Simulation summary

At the r2SCAN level, a (0 1 3)-oriented surface of Co$_{3}$FeMn$_{4}$ (Immm) shows a workfunction of 3.79 eV.
At the r2SCAN level, a (02$\bar{2}$1)-oriented surface of Sn$_{2}$CuNi (P$\bar{3}$m1) (NSP calculation) shows a workfunction of 4.38 eV.